Compound & Case & Method & Remark & Result \\
\hline
gaseous SiH2(OSiMe3) & name: dihydrido(trimethylsiloxo)silicon & G0W0@ωB97X-D3(BJ)//ωB97X-D3(BJ) & not checked against measurements & negative of the energy of occupied level 1 relative to vacuum, counted from the highest, degenerate levels grouped 8.2 eV; negative of the energy of occupied level 2 relative to vacuum, counted from the highest, degenerate levels grouped 10.8 eV; negative of the energy of occupied level 3 relative to vacuum, counted from the highest, degenerate levels grouped 11.0 eV; negative of the energy of occupied level 4 relative to vacuum, counted from the highest, degenerate levels grouped 11.9 eV; negative of the energy of occupied level 5 relative to vacuum, counted from the highest, degenerate levels grouped 12.8 eV; negative of the energy of occupied level 6 relative to vacuum, counted from the highest, degenerate levels grouped 13.2 eV \\
gaseous As(vinyl)2 & name: divinylarsenic & G0W0@ωB97X-D3(BJ)//ωB97X-D3(BJ) & not checked against measurements & negative of the energy of occupied level 1 relative to vacuum, counted from the highest, degenerate levels grouped 7.6 eV; negative of the energy of occupied level 2 relative to vacuum, counted from the highest, degenerate levels grouped 9.8 eV; negative of the energy of occupied level 3 relative to vacuum, counted from the highest, degenerate levels grouped 10.0 eV; negative of the energy of occupied level 4 relative to vacuum, counted from the highest, degenerate levels grouped 10.1 eV; negative of the energy of occupied level 5 relative to vacuum, counted from the highest, degenerate levels grouped 10.6 eV; negative of the energy of occupied level 6 relative to vacuum, counted from the highest, degenerate levels grouped 10.9 eV \\
gaseous EtOH & name: ethanol & G0W0@ωB97X-D3(BJ)//ωB97X-D3(BJ) & - & negative of the energy of occupied level 1 relative to vacuum, counted from the highest, degenerate levels grouped 10.9 eV; negative of the energy of occupied level 2 relative to vacuum, counted from the highest, degenerate levels grouped 12.5 eV; negative of the energy of occupied level 3 relative to vacuum, counted from the highest, degenerate levels grouped 13.5 eV; negative of the energy of occupied level 4 relative to vacuum, counted from the highest, degenerate levels grouped 13.9 eV; negative of the energy of occupied level 5 relative to vacuum, counted from the highest, degenerate levels grouped 14.4 eV; negative of the energy of occupied level 6 relative to vacuum, counted from the highest, degenerate levels grouped 16.4 eV \\
gaseous ZrMe & name: methylzirconium & G0W0@ωB97X-D3(BJ)//ωB97X-D3(BJ) & not checked against measurements; a ground state's spin is unsure & negative of the energy of occupied level 1 relative to vacuum, counted from the highest, degenerate levels grouped 6.0 eV; negative of the energy of occupied level 2 relative to vacuum, counted from the highest, degenerate levels grouped 6.6 eV; negative of the energy of occupied level 3 relative to vacuum, counted from the highest, degenerate levels grouped 7.0 eV; negative of the energy of occupied level 4 relative to vacuum, counted from the highest, degenerate levels grouped 10.0 eV; negative of the energy of occupied level 5 relative to vacuum, counted from the highest, degenerate levels grouped 13.9 eV; negative of the energy of occupied level 6 relative to vacuum, counted from the highest, degenerate levels grouped 21.6 eV \\
gaseous CH2FCHF2 & name: 1,1,2-trifluoroethane & G0W0@ωB97X-D3(BJ)//ωB97X-D3(BJ) & - & negative of the energy of occupied level 1 relative to vacuum, counted from the highest, degenerate levels grouped 13.0 eV; negative of the energy of occupied level 2 relative to vacuum, counted from the highest, degenerate levels grouped 13.9 eV; negative of the energy of occupied level 3 relative to vacuum, counted from the highest, degenerate levels grouped 14.9 eV; negative of the energy of occupied level 4 relative to vacuum, counted from the highest, degenerate levels grouped 15.3 eV; negative of the energy of occupied level 5 relative to vacuum, counted from the highest, degenerate levels grouped 16.0 eV; negative of the energy of occupied level 6 relative to vacuum, counted from the highest, degenerate levels grouped 17.6 eV \\
gaseous In(MeCp) & name: (methylcyclopentadienyl)indium & G0W0@ωB97X-D3(BJ)//ωB97X-D3(BJ) & - & negative of the energy of occupied level 1 relative to vacuum, counted from the highest, degenerate levels grouped 8.2 eV \\
gaseous AsH(NEt2)2 & name: bis(diethylamino)arsine & G0W0@ωB97X-D3(BJ)//ωB97X-D3(BJ) & - & negative of the energy of occupied level 1 relative to vacuum, counted from the highest, degenerate levels grouped 7.8 eV; negative of the energy of occupied level 2 relative to vacuum, counted from the highest, degenerate levels grouped 8.6 eV; negative of the energy of occupied level 3 relative to vacuum, counted from the highest, degenerate levels grouped 9.4 eV; negative of the energy of occupied level 4 relative to vacuum, counted from the highest, degenerate levels grouped 11.5 eV; negative of the energy of occupied level 5 relative to vacuum, counted from the highest, degenerate levels grouped 11.7 eV; negative of the energy of occupied level 6 relative to vacuum, counted from the highest, degenerate levels grouped 12.2 eV \\
gaseous SiH3(OCH2CF3) & name: (2,2,2-trifluoroethoxy)silane & G0W0@ωB97X-D3(BJ)//ωB97X-D3(BJ) & - & negative of the energy of occupied level 1 relative to vacuum, counted from the highest, degenerate levels grouped 11.6 eV; negative of the energy of occupied level 2 relative to vacuum, counted from the highest, degenerate levels grouped 12.3 eV; negative of the energy of occupied level 3 relative to vacuum, counted from the highest, degenerate levels grouped 13.4 eV; negative of the energy of occupied level 4 relative to vacuum, counted from the highest, degenerate levels grouped 15.2 eV; negative of the energy of occupied level 5 relative to vacuum, counted from the highest, degenerate levels grouped 15.4 eV; negative of the energy of occupied level 6 relative to vacuum, counted from the highest, degenerate levels grouped 15.7 eV \\
gaseous Mo(CO)5(PH3) & name: pentacarbonyl(phosphine)molybdenum & G0W0@ωB97X-D3(BJ)//ωB97X-D3(BJ) & not checked against measurements & negative of the energy of occupied level 1 relative to vacuum, counted from the highest, degenerate levels grouped 7.9 eV; negative of the energy of occupied level 2 relative to vacuum, counted from the highest, degenerate levels grouped 8.0 eV; negative of the energy of occupied level 3 relative to vacuum, counted from the highest, degenerate levels grouped 11.6 eV; negative of the energy of occupied level 4 relative to vacuum, counted from the highest, degenerate levels grouped 13.5 eV; negative of the energy of occupied level 5 relative to vacuum, counted from the highest, degenerate levels grouped 14.4 eV; negative of the energy of occupied level 6 relative to vacuum, counted from the highest, degenerate levels grouped 14.6 eV \\
gaseous NHCl & name: chlorohydridonitrogen & G0W0@ωB97X-D3(BJ)//ωB97X-D3(BJ) & not checked against measurements & negative of the energy of occupied level 1 relative to vacuum, counted from the highest, degenerate levels grouped 10.9 eV; negative of the energy of occupied level 2 relative to vacuum, counted from the highest, degenerate levels grouped 11.1 eV; negative of the energy of occupied level 3 relative to vacuum, counted from the highest, degenerate levels grouped 11.6 eV; negative of the energy of occupied level 4 relative to vacuum, counted from the highest, degenerate levels grouped 13.3 eV; negative of the energy of occupied level 5 relative to vacuum, counted from the highest, degenerate levels grouped 14.1 eV; negative of the energy of occupied level 6 relative to vacuum, counted from the highest, degenerate levels grouped 14.6 eV \\
gaseous SiI(NMe2) & name: (dimethylamido)iodosilicon & G0W0@ωB97X-D3(BJ)//ωB97X-D3(BJ) & - & negative of the energy of occupied level 1 relative to vacuum, counted from the highest, degenerate levels grouped 8.7 eV; negative of the energy of occupied level 2 relative to vacuum, counted from the highest, degenerate levels grouped 9.3 eV; negative of the energy of occupied level 3 relative to vacuum, counted from the highest, degenerate levels grouped 9.7 eV; negative of the energy of occupied level 4 relative to vacuum, counted from the highest, degenerate levels grouped 10.3 eV; negative of the energy of occupied level 5 relative to vacuum, counted from the highest, degenerate levels grouped 12.1 eV; negative of the energy of occupied level 6 relative to vacuum, counted from the highest, degenerate levels grouped 13.8 eV \\
gaseous Se(NMe2)(OH) & name: (dimethylamido)(hydroxo)selenium & G0W0@ωB97X-D3(BJ)//ωB97X-D3(BJ) & - & negative of the energy of occupied level 1 relative to vacuum, counted from the highest, degenerate levels grouped 8.7 eV; negative of the energy of occupied level 2 relative to vacuum, counted from the highest, degenerate levels grouped 9.4 eV; negative of the energy of occupied level 3 relative to vacuum, counted from the highest, degenerate levels grouped 11.3 eV; negative of the energy of occupied level 4 relative to vacuum, counted from the highest, degenerate levels grouped 12.9 eV; negative of the energy of occupied level 5 relative to vacuum, counted from the highest, degenerate levels grouped 13.5 eV; negative of the energy of occupied level 6 relative to vacuum, counted from the highest, degenerate levels grouped 13.6 eV \\